Simulation summary

r2SCAN meta-GGA gives MgAl2GeO6 (space group C2/c) a volume of 11.2 Å³ per atom.
r2SCAN meta-GGA predicts that Sc2Ni2Zn (space group P4/mbm) has a volume of 15.8 Å³ per atom.
r2SCAN meta-GGA predicts that RhPtGa4 (space group P4/mmm) has a volume of 17.0 Å³ per atom.
r2SCAN+rVV10 predicts that CsGaSe2-mC64 (space group C2/c) has a volume of 31.5 Å³ per atom.
r2SCAN meta-GGA gives BaCuP (space group P63/mmc) a volume of 23.3 Å³ per atom.
r2SCAN meta-GGA gives SrFe2Ga9 (space group P6/mmm) a volume of 17.2 Å³ per atom.
r2SCAN meta-GGA predicts that Sc2Zr4In3C3 (space group C2/c) has a volume of 18.4 Å³ per atom.
r2SCAN meta-GGA predicts that LaRh3Si2 (space group Imma) has a volume of 16.4 Å³ per atom.
r2SCAN+rVV10 predicts that Y2MgP (space group R-3m) has a volume of 27.2 Å³ per atom.
r2SCAN meta-GGA gives Ti3CPN (space group P-3m1) a volume of 11.5 Å³ per atom.
r2SCAN+rVV10 predicts that C12H12Cl2CuN2O10 (space group P-1) has a volume of 10.1 Å³ per atom.
r2SCAN+rVV10 predicts that C8H10O8P2U (space group P21/c) has a volume of 10.7 Å³ per atom.
r2SCAN meta-GGA predicts that Zr2NiPt (space group Amm2) has a volume of 18.0 Å³ per atom.
r2SCAN+rVV10 gives PbPtCl6 (space group R-3m) a volume of 26.6 Å³ per atom.
r2SCAN+U predicts that Cu3Zn(P2O7)2 (space group P2_1/c) has a volume of 11.1 Å³ per atom.
r2SCAN meta-GGA gives Sc6RhO12 (space group R-3) a volume of 11.2 Å³ per atom.